Calculated properties

Crystal, Symmetry, Case, experiment, Functional, Remark, Result
α-trizinc diphosphide, "P42/nmc, No. 137", -, -, "the study of doping limits (r²SCAN, against HSE06's band edges)", -, p-type Fermi-level pinning energy above the valence-band maximum -0.04 eV; n-type pinning energy below the CBM 0.37 eV
orthorhombic B3CNb3, "Cmcm, No. 63", (151) facet, -, DFT-r2SCAN, -, surface formation energy 2.6 J/m^2
orthorhombic AlK4NaO4, "I222, No. 23", -, -, DFT-r2SCAN, -, formation enthalpy -1.9 eV atom⁻¹
orthorhombic Ba5Bi3La, "Fmmm, No. 69", (011) facet, -, DFT-PBE, -, surface formation energy 0.4 J/m^2
monoclinic Br6Cs3Sc, "P21/c, No. 14", -, -, r²SCAN+rVV10, -, V/N 40 Å^3/atom
cubic InNY3, "Pm-3m, No. 221", (211) facet, -, DFT-PBE, -, workfunction 2.9 eV
orthorhombic EuGa3Ni2, "Cmcm, No. 63", -, -, DFT-r2SCAN, -, "maximum magnetic moment on an individual atom 6.81 Bohr magnetons; saturation magnetization 0.00 T; Fermi-level spin polarization magnitude 0.0 %; lowest energy among non-FM spin configurations, referenced to FM -6 meV per magnetic atom"
chalcopyrite cadmium silicon diarsenide, "I-42d, No. 122", -, "band gap = 1.55 eV (chalcopyrite, 298 K, direct)", r²SCAN+rVV10, -, theoretical bandgap energy 1.1 eV
triclinic O25Rb26Si6, "P-1, No. 2", native O interstitial (O(i)), -, DFT-r2SCAN, -, E_bind (single O interstitial) 1.25 eV; relaxation volume Ω_rel of an interstitial oxygen atom -10.6 Å^3; change in total magnetic moment of the cell on adding one O atom 0.00 Bohr magnetons
tetragonal In2O10Te2Zn, "P42/mnm, No. 136", -, -, DFT-r2SCAN, -, V/N 12 Å^3/atom
LaMgSi, I4/mmm, -, -, DFT-r2SCAN, -, density 4.26 g/cm3; E_hull (compound itself excluded from the hull) 21 meV atom⁻¹; Fermi-level density of states 0.43 per eV per atom
triclinic Al7Ga9O24, "P1, No. 1", -, -, DFT-r2SCAN, -, V/N 10 Å^3/atom
orthorhombic RbCdCl3 (rubidium cadmium trichloride), "Pnma, No. 62", -, -, DFT-r2SCAN, -, density 3.67 g/cm3; E_hull (compound itself excluded from the hull) -19 meV atom⁻¹; cohesive energy (E_coh) 2.91 eV atom⁻¹
Al-doped 4H-SiC (10^20.5 cm⁻³) grown at 2200 °C with an anion share of 1, -, -, -, HSE06 defect energies in mass action, "in holes, at the solubility limit", log10 of the doping limit in cm⁻³ 19.38
hexagonal Ba2BrNi2, "P-6m2, No. 187", -, -, DFT-r2SCAN, the magnetic order is undecided, "maximum magnetic moment on an individual atom 0.40 Bohr magnetons; saturation magnetization 0.04 T; Fermi-level spin polarization magnitude 21 %; lowest energy among non-FM spin configurations, referenced to FM 0.0 meV per magnetic atom"
tin defect in Al40Ga6In2N48, -, -, -, "r²SCAN (Freysoldt)", -, depth of the (+/−) level 0.301 eV; U value of the defect -0.196 eV; defect photoionization energy 1.49 eV